Computed values

r2SCAN gives C3In3Ta2V4 (C2/c) a ΔHf of -0.44 eV per atom.

r2SCAN gives Al7La3Zn2 (R-3m) an ε2^inter(3 eV) of 17 and an ε2^inter(5 eV) of 8.1.

r2SCAN+rVV10 shifted to the HSE06 gap predicts that AsAu2K4Sb (Amm2) has a refractive index n (λ → ∞) of 2.70, an ε_inf of 7.32, a real refractive index (589 nm) of 3.46, a long-wavelength refractive-index anisotropy of 0.585, a 589 nm birefringence of 1.209 and a direct absorption edge (α = 1 μm⁻¹) of 1.94 eV.

r2SCAN+rVV10 gives AgBr4Te (Cccm) a volume of 30.6 A^3/atom.